DFT results

Calculations on ZnCaP (C2/m) with r2SCAN meta-GGA yield a formation energy of -0.90 eV per atom.
Calculations on Au2GeSTe2 (P3m1) with r2SCAN+SOC yield a formation energy of 0.03 eV per atom.